Relaxed structures from a DFT study of O on As's site at the B core of the 90° Shockley partial in BAs (F-43m)

They can include metastable forms and reference structures, such as a clean host or a free molecule. Learned potentials proposed many of the starting structures, and made any amorphous part.

The defect in the dipole's cell (As287B288O, net moment 1 μB), relaxed in r2SCAN:
576
Lattice="16.5858 -16.6472 0.0114 18.557 16.6472 -0.0169 0 0 13.5337" pbc="T T T"
As 17.338 -14.206 0.029
B 19.253 -13.498 0.029
As 13.289 -11.441 0.023
As 19.161 -11.428 0.02
B 15.241 -10.736 0.023
B 21.082 -10.717 0.016
As 9.279 -8.676 0.027
As 15.202 -8.652 0.02
As 21.047 -8.66 0.011
B 17.162 -7.966 0.016
B 11.247 -7.945 0.022
As 17.176 -5.888 0.016
As 22.99 -5.926 0.004
As 11.251 -5.823 0.018
B 24.932 -5.261 0.016
B 7.255 -5.17 0.021
B 13.248 -5.158 0.024
B 19.142 -5.205 0.011
As 24.964 -3.209 0.024
As 7.18 -3.079 0.02
As 13.319 -3.067 0.026
As 19.222 -3.131 0.01
B 21.196 -2.453 0.001
B 3.204 -2.435 0.029
B 15.339 -2.405 0.019
As 15.558 -0.33 0.019
B 0.992 0.353 0.039
B 17.553 0.358 0.011
As 17.803 2.429 0.004
As 30.001 2.373 0.018
As 6.506 2.478 0.009
B 25.83 3.01 0.025
B 19.792 3.118 0.006
B 31.942 3.128 0.014
As 25.851 5.129 0.013
As 19.895 5.195 0.006
As 14.092 5.252 -0.003
B 27.842 5.846 0.009
B 16.033 5.918 -0.001
B 21.878 5.874 0.01
As 16.057 7.975 0.002
As 21.906 7.96 0.009
B 12.193 8.642 0.005
B 17.996 8.665 0.003
B 23.876 8.653 0.014
As 12.182 10.679 0.02
As 17.973 10.735 0.002
As 23.855 10.75 0.01
B 14.103 11.379 -0.007
B 19.91 11.432 0.005
As 19.829 13.507 0.004
B 15.94 14.182 -0.005
B 26.907 -2.583 0.088
As 2.984 -0.344 0.067
B 6.739 0.393 0.072
B 11.677 0.623 0.128
As 27.216 -0.585 0.355
B 10.048 0.734 0.514
As 9.385 2.466 1.537
As 29.482 -0.552 1.551
B 7.382 5.937 1.65
As 14.412 -14.214 1.716
B 16.339 -13.501 1.718
As 16.241 -11.429 1.712
As 22.056 -11.419 1.7
B 12.256 -10.779 1.713
B 18.178 -10.734 1.709
As 12.232 -8.666 1.71
As 18.14 -8.661 1.706
As 23.941 -8.67 1.681
B 8.288 -7.961 1.718
B 14.207 -7.963 1.713
B 20.083 -7.969 1.702
B 25.877 -8.005 1.692
As 25.872 -5.975 1.702
As 14.221 -5.866 1.714
As 20.097 -5.903 1.701
As 8.276 -5.833 1.717
B 27.804 -5.323 1.74
B 16.206 -5.191 1.709
B 22.046 -5.224 1.696
B 10.249 -5.072 1.695
As 22.114 -3.155 1.698
As 4.223 -3.116 1.722
As 16.287 -3.11 1.711
As 10.245 -2.914 1.669
B 29.699 -2.578 1.692
B 24.066 -2.491 1.711
B 6.172 -2.389 1.741
B 18.28 -2.427 1.702
B 12.327 -2.331 1.703
As 18.483 -0.353 1.691
As 24.244 -0.408 1.689
As 12.621 -0.257 1.743
B 20.49 0.337 1.675
B 33.233 0.346 1.692
B 14.662 0.402 1.716
As 3.656 2.444 1.712
As 20.75 2.407 1.691
As 14.916 2.47 1.692
B 28.875 2.98 1.704
B 16.88 3.139 1.695
B 22.787 3.07 1.695
B 5.546 3.167 1.704
B 11.211 3.307 1.667
As 28.83 5.118 1.699
As 16.974 5.211 1.694
As 22.861 5.162 1.698
As 11.215 5.316 1.685
B 24.862 5.83 1.716
B 13.154 5.947 1.689
B 18.935 5.896 1.695
As 13.161 7.983 1.697
As 18.967 7.971 1.696
As 24.875 7.952 1.707
B 15.093 8.665 1.694
B 20.924 8.66 1.698
As 15.07 10.719 1.695
As 20.903 10.742 1.699
B 16.991 11.423 1.694
B 22.854 11.447 1.703
As 16.914 13.49 1.69
B 18.825 14.2 1.695
As 18.617 16.291 1.702
As 27.8 -3.298 1.779
As 6.009 -0.297 1.849
B 3.957 0.363 1.764
As 26.744 2.31 1.762
B 26.215 0.28 1.887
B 30.243 0.306 3.33
B 8.395 3.199 3.287
As 8.357 5.246 3.314
As 17.338 -14.207 3.408
B 19.251 -13.498 3.408
As 13.282 -11.449 3.402
As 19.159 -11.432 3.399
B 15.237 -10.742 3.401
B 21.082 -10.733 3.392
As 9.275 -8.685 3.406
As 15.201 -8.659 3.4
As 21.044 -8.674 3.39
B 17.161 -7.969 3.396
B 22.975 -7.992 3.375
B 11.243 -7.948 3.395
As 17.177 -5.892 3.395
As 22.975 -5.948 3.385
As 11.241 -5.823 3.389
B 24.912 -5.311 3.388
B 19.14 -5.205 3.392
B 7.28 -5.131 3.416
B 13.236 -5.15 3.403
As 24.931 -3.288 3.397
As 30.633 -3.202 3.409
As 19.222 -3.132 3.39
As 7.235 -3.012 3.424
As 13.285 -3.049 3.413
B 3.188 -2.441 3.41
B 15.321 -2.401 3.402
B 21.188 -2.448 3.388
B 9.294 -2.171 3.416
As 21.366 -0.373 3.38
As 32.278 -0.38 3.352
As 2.968 -0.349 3.418
As 15.533 -0.328 3.419
B 23.329 0.291 3.377
B 0.993 0.353 3.397
B 17.554 0.358 3.396
As 17.803 2.429 3.387
As 23.721 2.354 3.417
As 29.968 2.38 3.38
As 6.513 2.491 3.404
As 12.1 2.602 3.386
B 19.795 3.115 3.383
B 31.927 3.117 3.382
B 14.05 3.215 3.386
As 25.844 5.121 3.431
As 19.897 5.194 3.386
As 14.093 5.26 3.386
B 27.839 5.836 3.399
B 16.036 5.919 3.386
B 21.881 5.873 3.388
B 10.26 5.964 3.373
As 10.253 7.99 3.382
As 16.056 7.976 3.386
As 21.91 7.964 3.389
B 12.195 8.641 3.395
B 17.995 8.665 3.388
B 23.882 8.662 3.395
As 12.185 10.674 3.412
As 17.97 10.733 3.387
As 23.868 10.768 3.394
B 14.098 11.39 3.394
B 19.905 11.428 3.389
As 19.82 13.501 3.387
B 15.933 14.184 3.38
B 26.835 -2.597 3.475
O 9.377 -0.755 3.483
B 12.126 0.601 3.481
B 25.817 3.002 3.467
B 6.919 0.463 3.636
As 26.559 -0.591 3.718
B 8.549 0.078 4.251
As 9.294 2.394 4.912
As 24.255 -0.55 4.997
B 7.385 5.927 5.022
As 14.394 -14.218 5.095
B 16.329 -13.508 5.097
As 16.234 -11.434 5.095
As 22.052 -11.413 5.084
B 12.279 -10.75 5.094
B 18.173 -10.739 5.091
As 12.248 -8.654 5.087
As 18.134 -8.668 5.088
As 23.943 -8.672 5.058
B 8.282 -7.978 5.101
B 14.216 -7.957 5.089
B 20.075 -7.978 5.081
B 25.874 -7.991 5.081
As 25.869 -5.959 5.091
As 8.273 -5.86 5.101
As 14.229 -5.867 5.087
As 20.086 -5.916 5.082
B 27.803 -5.303 5.114
B 16.211 -5.191 5.085
B 22.029 -5.245 5.076
B 10.257 -5.139 5.092
As 27.789 -3.272 5.141
As 22.085 -3.192 5.079
As 4.199 -3.136 5.103
As 16.294 -3.113 5.083
As 10.254 -3.034 5.094
B 24.023 -2.567 5.077
B 29.652 -2.5 5.089
B 6.124 -2.399 5.107
B 12.294 -2.356 5.121
B 18.283 -2.426 5.079
As 18.481 -0.352 5.081
As 29.47 -0.408 5.069
B 20.461 0.343 5.069
B 33.216 0.345 5.06
B 3.848 0.363 5.119
B 14.585 0.403 5.112
As 26.982 2.339 5.149
As 3.648 2.45 5.088
As 20.731 2.413 5.081
As 14.904 2.466 5.088
B 16.876 3.134 5.08
B 22.749 3.092 5.084
B 28.952 3.081 5.097
B 5.544 3.183 5.084
B 11.159 3.224 5.071
As 16.973 5.208 5.08
As 22.847 5.174 5.085
As 28.877 5.169 5.087
As 11.195 5.265 5.065
B 24.845 5.848 5.1
B 13.137 5.926 5.08
B 18.934 5.89 5.079
As 13.154 7.969 5.086
As 18.965 7.966 5.079
As 24.866 7.954 5.091
B 15.09 8.654 5.079
B 20.921 8.652 5.082
As 15.071 10.707 5.079
As 20.896 10.733 5.081
B 16.99 11.424 5.078
B 22.843 11.431 5.086
As 16.916 13.495 5.076
B 18.83 14.201 5.079
As 18.626 16.292 5.068
As 5.796 -0.314 5.168
As 12.425 -0.263 5.252
B 27.513 0.299 5.269
As 8.657 -0.327 6.434
B 8.387 3.21 6.621
B 9.119 -2.371 6.733
As 21.396 -0.377 6.742
B 23.409 0.297 6.716
As 23.736 2.36 6.75
As 8.341 5.251 6.7
B 10.255 5.954 6.748
As 17.333 -14.206 6.791
B 19.248 -13.501 6.788
As 13.286 -11.443 6.789
As 19.158 -11.43 6.782
B 15.239 -10.737 6.788
B 21.078 -10.718 6.77
As 9.278 -8.688 6.793
As 15.201 -8.654 6.784
As 21.043 -8.663 6.771
B 11.252 -7.971 6.781
B 17.16 -7.967 6.78
B 22.978 -7.981 6.753
As 11.262 -5.866 6.769
As 17.175 -5.89 6.779
As 22.982 -5.933 6.766
B 24.921 -5.276 6.783
B 7.242 -5.19 6.793
B 13.251 -5.173 6.778
B 19.139 -5.206 6.774
As 24.95 -3.234 6.788
As 30.63 -3.207 6.77
As 7.171 -3.105 6.793
As 13.325 -3.082 6.777
As 19.218 -3.131 6.774
B 26.878 -2.596 6.848
B 21.187 -2.451 6.767
B 3.199 -2.436 6.802
B 15.341 -2.411 6.772
As 32.337 -0.371 6.763
As 2.987 -0.344 6.831
As 15.557 -0.336 6.777
B 30.389 0.298 6.75
B 0.989 0.353 6.801
B 6.744 0.375 6.84
B 17.549 0.356 6.761
As 17.8 2.427 6.774
As 29.995 2.37 6.787
As 6.517 2.468 6.764
As 12.083 2.573 6.788
B 25.818 3 6.792
B 19.787 3.117 6.772
B 31.936 3.127 6.781
B 14.016 3.192 6.777
As 25.845 5.12 6.781
As 14.087 5.242 6.773
As 19.892 5.192 6.774
B 27.838 5.836 6.777
B 16.028 5.913 6.771
B 21.874 5.871 6.778
As 10.252 7.983 6.757
As 16.055 7.973 6.772
As 21.902 7.955 6.777
B 12.19 8.648 6.777
B 23.87 8.644 6.783
B 17.995 8.664 6.771
As 12.178 10.686 6.792
As 17.971 10.735 6.771
As 23.847 10.738 6.78
B 14.099 11.388 6.764
B 19.907 11.431 6.774
As 19.826 13.507 6.776
B 15.933 14.186 6.765
As 27.075 -0.595 7.062
B 11.594 0.597 7.067
B 9.948 0.554 7.747
As 9.338 2.53 8.281
As 23.937 -8.663 8.437
B 10.276 -5.139 8.439
As 10.293 -3.03 8.393
As 29.447 -0.519 8.371
As 24.203 -0.411 8.445
B 20.458 0.338 8.44
B 5.53 3.187 8.442
B 11.183 3.313 8.443
B 7.374 5.95 8.395
As 14.412 -14.213 8.482
B 16.339 -13.5 8.483
As 16.24 -11.427 8.478
As 22.049 -11.406 8.453
B 12.257 -10.785 8.482
B 18.178 -10.733 8.474
As 12.235 -8.675 8.477
As 18.138 -8.661 8.471
B 8.288 -7.973 8.486
B 14.209 -7.967 8.478
B 20.081 -7.97 8.466
B 25.874 -8.001 8.458
As 25.87 -5.975 8.467
As 8.284 -5.85 8.478
As 14.224 -5.872 8.477
As 20.092 -5.905 8.466
B 27.798 -5.308 8.51
B 16.207 -5.193 8.472
B 22.041 -5.23 8.461
As 27.793 -3.279 8.541
As 22.105 -3.16 8.463
As 4.231 -3.11 8.495
As 16.287 -3.112 8.472
B 24.055 -2.498 8.473
B 29.691 -2.55 8.467
B 6.186 -2.376 8.509
B 12.373 -2.354 8.454
B 18.277 -2.428 8.465
As 18.466 -0.353 8.458
As 12.728 -0.279 8.52
B 33.235 0.348 8.458
B 3.958 0.37 8.535
B 14.692 0.374 8.482
As 26.736 2.298 8.526
As 3.649 2.45 8.47
As 14.913 2.449 8.464
As 20.742 2.407 8.459
B 28.875 2.972 8.475
B 16.873 3.132 8.466
B 22.777 3.073 8.461
As 28.828 5.11 8.469
As 16.972 5.204 8.463
As 22.858 5.162 8.467
As 11.21 5.317 8.453
B 24.86 5.825 8.484
B 13.147 5.945 8.46
B 18.932 5.893 8.464
As 24.875 7.945 8.474
As 13.16 7.981 8.466
As 18.966 7.969 8.464
B 15.09 8.665 8.462
B 20.923 8.661 8.466
As 15.069 10.72 8.462
As 20.904 10.743 8.467
B 16.99 11.424 8.462
B 22.856 11.45 8.471
As 16.913 13.492 8.458
B 18.823 14.201 8.463
As 18.617 16.293 8.466
As 6.016 -0.276 8.624
B 26.165 0.274 8.648
As 9.854 -0.248 9.775
B 8.352 3.275 9.996
B 22.975 -7.995 10.141
B 9.399 -2.305 10.082
As 21.338 -0.375 10.141
As 32.304 -0.374 10.132
B 23.291 0.295 10.118
B 30.3 0.307 10.096
As 29.982 2.377 10.148
As 12.04 2.495 10.123
B 13.988 3.155 10.148
As 14.072 5.219 10.148
As 8.337 5.295 10.071
B 10.252 5.978 10.133
As 10.252 8 10.148
B 15.936 14.187 10.148
As 17.339 -14.204 10.174
B 19.252 -13.493 10.173
As 13.286 -11.445 10.172
As 19.158 -11.428 10.166
B 15.24 -10.739 10.17
B 21.08 -10.728 10.156
As 9.278 -8.688 10.175
As 15.202 -8.656 10.169
As 21.042 -8.672 10.156
B 11.248 -7.956 10.167
B 17.161 -7.968 10.165
As 22.974 -5.952 10.151
As 17.175 -5.891 10.164
As 11.253 -5.838 10.155
B 24.912 -5.317 10.153
B 13.247 -5.159 10.171
B 19.138 -5.207 10.16
B 7.303 -5.115 10.176
As 24.925 -3.296 10.157
As 30.635 -3.198 10.167
As 13.308 -3.063 10.175
As 19.216 -3.134 10.158
As 7.289 -2.978 10.172
B 21.18 -2.452 10.153
B 3.191 -2.436 10.175
B 15.337 -2.405 10.17
As 2.968 -0.343 10.184
As 15.565 -0.332 10.191
B 0.995 0.356 10.163
B 11.792 0.413 10.186
B 17.562 0.355 10.172
As 17.808 2.428 10.155
As 23.713 2.355 10.179
As 6.471 2.556 10.152
B 25.817 2.997 10.232
B 19.796 3.117 10.153
B 31.934 3.122 10.151
As 25.844 5.118 10.199
As 19.899 5.196 10.154
B 27.84 5.833 10.167
B 16.019 5.899 10.151
B 21.882 5.878 10.156
As 16.049 7.963 10.151
As 21.914 7.97 10.156
B 12.195 8.647 10.16
B 17.99 8.659 10.154
B 23.89 8.669 10.161
As 12.186 10.68 10.176
As 17.969 10.73 10.153
As 23.882 10.78 10.158
B 14.1 11.393 10.159
B 19.904 11.428 10.155
As 19.822 13.502 10.153
B 26.825 -2.596 10.251
B 6.905 0.558 10.434
As 26.542 -0.592 10.519
B 8.552 0.554 11.104
As 24.238 -0.561 11.696
As 9.197 2.518 11.669
As 23.943 -8.666 11.834
B 22.031 -5.249 11.844
As 22.083 -3.196 11.844
As 10.29 -2.998 11.831
B 24.022 -2.575 11.837
B 29.662 -2.503 11.849
As 29.503 -0.407 11.815
B 20.467 0.343 11.844
B 33.244 0.347 11.828
As 20.735 2.415 11.849
As 14.907 2.451 11.841
B 16.874 3.13 11.842
B 11.136 3.201 11.799
As 16.972 5.204 11.843
As 11.182 5.254 11.815
B 7.383 5.935 11.799
B 13.128 5.913 11.836
B 18.934 5.891 11.845
As 13.15 7.961 11.846
As 18.966 7.967 11.845
B 15.087 8.647 11.842
B 20.924 8.656 11.848
As 15.071 10.701 11.841
As 20.902 10.738 11.846
B 16.991 11.42 11.843
B 22.853 11.441 11.848
As 16.919 13.492 11.839
B 18.832 14.201 11.844
As 18.639 16.294 11.839
As 14.403 -14.217 11.863
B 16.335 -13.505 11.867
As 16.238 -11.431 11.863
As 22.046 -11.397 11.859
B 12.281 -10.744 11.866
B 18.176 -10.737 11.86
As 18.135 -8.666 11.857
As 12.247 -8.645 11.862
B 8.288 -7.968 11.866
B 14.217 -7.953 11.862
B 20.078 -7.979 11.851
B 25.875 -7.987 11.85
As 25.872 -5.955 11.858
As 14.228 -5.863 11.862
As 20.086 -5.916 11.851
As 8.286 -5.845 11.865
B 27.807 -5.302 11.879
B 16.211 -5.189 11.858
B 10.269 -5.119 11.852
As 27.797 -3.27 11.908
As 4.217 -3.125 11.859
As 16.294 -3.112 11.859
B 6.153 -2.371 11.859
B 18.284 -2.426 11.854
B 12.339 -2.342 11.887
As 18.484 -0.352 11.86
As 5.792 -0.287 11.929
As 12.555 -0.255 11.946
B 3.841 0.369 11.89
B 14.604 0.382 11.885
As 26.992 2.34 11.916
As 3.644 2.457 11.859
B 22.754 3.093 11.851
B 28.961 3.084 11.861
B 5.533 3.207 11.858
As 22.851 5.177 11.852
As 28.881 5.172 11.855
B 24.849 5.853 11.866
As 24.872 7.961 11.857
B 27.545 0.299 12.043
As 8.643 -0.287 13.095
B 8.375 3.22 13.427
B 22.984 -7.978 13.529
As 30.64 -3.219 13.526
B 9.138 -2.32 13.462
As 21.429 -0.382 13.5
As 32.36 -0.373 13.522
B 23.477 0.298 13.473
B 30.415 0.301 13.491
As 23.756 2.366 13.512
As 12.109 2.611 13.522
B 14.039 3.207 13.522
As 8.342 5.259 13.489
B 10.259 5.948 13.512
As 10.254 7.98 13.523
